Simulation summary

Compound & Symmetry & Method & Formation energy [eV/atom] \\
\hline
Hf$_{9}$W$_{4}$Se & #194 & r²SCAN & -0.3 \\